First-principles data

* gas-phase dissociation SiCl2(NMe3) → SiCl2 + NMe3: ωB97M-V//ωB97X-D3(BJ) (remark: not checked against measurements) bond cleavage energy at 0 K 1.15 eV
* gas-phase dissociative electron attachment e⁻ + SiH2(PMe3) → SiH2⁻ + PMe3: r2SCAN-D4//ωB97X-D3(BJ) (remark: not checked against measurements) reaction threshold energy from thermochemistry at 0 K 0.55 eV
* antipolar Pbca phase of HfO2 with 3.12% cation-site Gd and 1.56% anion-site F substitution, stress-free, one quasi-random Hf31GdO63F cell: r2SCAN+rVV10 ECN of Gd 7.0, average bond length of Gd 2.274 angstrom, ECN of Hf 6.8, average bond length of Hf 2.135 angstrom, ECN of O 3.4, average bond length of O 2.135 angstrom
* clean GaAs(001)-(2×4)β2, reaction H2S(g) → SH* + H* (dissociative adsorption; SH goes to the Ga atom and H to the As atom) at a threefold atom at the trench's edge and the dimer atom that it bears (bare Ga and bare As), 2.55 nm² cell: r2SCAN+rVV10 product-state bond length of the newly formed S–Ga bond 2.23 angstrom, product-state bond length of the newly formed H–As bond 1.51 angstrom
* periclase (MgO), N-on-O substitution, charge +1, spin 1, about D3d symmetry, nucleus: N with 6 Mg at 2.22 Å, part of the defect and with the most spin: HSE06 p-orbital spin population in the atom's PAW sphere 1.016 electrons
* reaction MoO(Cp)* → MoO* + (Cp)* on Mo(111): optB88-vdW//rev-vdW-DF2 (remark: the same calculation in rev-vdW-DF2 missed its lab check) E_TS − E_IS, with the adsorbed reactant as initial state 0.50 eV
* amorphous Al2O3 with 7.2 OH per nm², reaction O-[C3H9Si]* + MoO2Cl2 → O-MoO2Cl* + [C3H9Si]Cl at a full inhibitor layer of (diethylamino)trimethylsilane (bound by SiMe3(NEt2) + H* → SiC3H9* + C4H11N; 2.7 per nm²), less one molecule per cell,, 1.11 nm² cell, gas at 10 Pa: transition-state theory on optB88-vdW//r2SCAN+rVV10 (remark: not checked against measurements; one patch of a glass that a learned potential made; the slab has a lower form; with estimated vibrations) log10[k(400 °C)/s⁻¹] for the adsorbed precursor state reacting 1.6
* ordered Hf0.5Zr0.5O2 (space group Pc), O self-interstitial paired with the O self-interstitial, polar orthorhombic phase, Hf and Zr in alternate (001) planes, charge -1, spin 1/2, about C1 symmetry, nucleus: Zr with 9 O at 2.04 to 2.82 Å, 2.1 Å from the atom with the most spin: r2SCAN on HSE06 geometries (remark: this charge is never the stable one) C_Q(⁹¹Zr) 29.9 MHz, spin-up minus spin-down electron count in the atom's Voronoi cell -0.014 electrons